Q: What does MACE-MPA-0 (machine-learned potential) give for ZnIr3W2 in P4/mmm, #123?
A: The V/N is 14.8 Å³/atom.

Task: estimate the r2SCAN meta-GGA result for UAs2 in P4/nmm, #129.
Answer: density of states within about 0.2 eV of the Fermi energy 0.917 states/eV per atom, spin polarization near the Fermi level 70.84 % and max. atomic spin moment m_s 1.789 μB
Experiment gives it an ordered moment of 1.6 μB (tetragonal, for U, neutron diffraction).

Task: estimate the MS2 result for α-Ta2C in P-3m1, #164 (shear strain of +2.25% between the [1-100] and [0001] directions) (remark: doubtful: the k-mesh, or the interpolation on it, may be too coarse).
Answer: density of states within about 0.2 eV of the Fermi energy 0.240 states/eV per atom

Q: What does DD-r²SCANH give for Ni2TiHfSi2 in R3m, #160 (under biaxial strain of -1% in the (0001) plane)?
A: The theoretical minimum direct band gap is 1.439 eV.

Task: estimate the HSE06 hybrid DFT result for NiAu7 in I4/mmm, #139 (remark: without LO-TO splitting).
Answer: maximum zone-center phonon frequency (no LO-TO splitting) 161 1/cm

Task: estimate the DFT (PBEsol) result for NiV3Ge2Si2 in Pmm2, #25.
Answer: heat of formation -0.30 eV/atom

Q: What does PBE0-1/3 give for CsAlS2 in C2/c (-0.75% uniaxial strain along [010])?
A: The theoretical VBM–CBM gap is 5.82 eV.

Task: estimate the DFT (PBEsol) result for a 2D form of PuCl3.
Answer: heat of formation -2.05 eV/atom

Task: estimate the DFT (PBEsol) result for ZrHf2SiS8 in P-42m, #111.
Answer: arithmetic mean of the Voigt and Reuss shear moduli 28.88 GPa, E_VRH 79.82 GPa, C11 170.9 GPa, C12 90.27 GPa and C13 81.13 GPa

Q: What does PET-MAD-S 1.6 (machine-learned potential) give for WV2HfO10 in P4, #75?
A: The V/N is 13.2 Å³/atom.

Q: What does HSE06 hybrid DFT give for MgRb2Br2Cl2 in I4/mmm, #139 (at the lattice parameters of Cs2MgBr2Cl2) (remark: doubtful)?
A: The direction-averaged hole mass m_h (harmonic mean) is 2.443 m_e.

Task: estimate the r²SCAN+D3(BJ) result for BiSF in P3m1.
Answer: crystal density 7.162 g/cc, mean nearest-neighbour (NN) spacing 2.531 Å, a-axis length 4.009 Å, unit cell dimension c 4.331 Å and minimum Bi–neighbor distance d_min 2.422 Å

Q: What does DFT (PBEsol) give for CdZnRu4Y6 in P4/mmm, #123 (-0.75% [001] uniaxial strain)?
A: The density of states within about 0.4 eV of the Fermi energy is 0.624 states/eV per atom and the uniaxial normal stress (compression negative) is -0.526 GPa.

Task: estimate the MACE-MPA-0 (machine-learned potential) result for Mg5S2SeTe2 in C2/m, #12.
Answer: softest optical mode frequency at q = 0 (negative if unstable) -98.10 1/cm

Task: estimate the r2SCAN meta-GGA result for Fe4Ni5Pt in Amm2.
Answer: density of states within about 0.2 eV of the Fermi energy 0.614 states/eV per atom, spin polarization near the Fermi level -51.77 % and max. atomic spin moment m_s 3.039 μB

Q: What does r2SCAN meta-GGA give for V3B4 in Immm, #71 (-1.5% [001] uniaxial strain)?
A: The density of states within about 0.2 eV of the Fermi energy is 0.383 states/eV per atom, the strain energy is 3.913 meV per atom and the uniaxial normal stress (compression negative) is -9.883 GPa.

Task: estimate the r²SCAN+D3(BJ) result for C6H6BIO2 in P-1, #2 (P = 1 GPa).
Answer: average electron effective mass 1.74 m_e

Task: estimate the DFT (PBEsol) result for TlCoRhTi in F-43m, #216.
Answer: V/N 14.9 Å³/atom

Task: estimate the DFT (PBEsol) result for a 2D form of SnS2 (biaxially strained in plane by -1.2%).
Answer: CBM depth below vacuum 5.14 eV

Task: estimate the MS2 result for In2AgPt3 in P4/mmm, #123 (remark: doubtful: it includes the strain energy of another functional's geometry).
Answer: heat of formation -0.31 eV/atom

Q: What does PET-OMat-S (machine-learned potential) give for NiIn4 in I41/a?
A: The bulk modulus B is 49 GPa.

Q: What does evGW0@r²SCAN give for Zn3S2Se in P6_3mc, #186 (P = 2 GPa)?
A: The theoretical minimum direct band gap is 3.333 eV.

Task: estimate the mBEEF result for Li2SiTeO6 in R3, #146.
Answer: average electron effective mass 0.72 m_e

Q: What does WC give for H4CrO2Cl2 in C2/m, #12 (moments aligned ↑↑↓)?
A: The net spin moment is 0.15 Bohr magnetons per atom.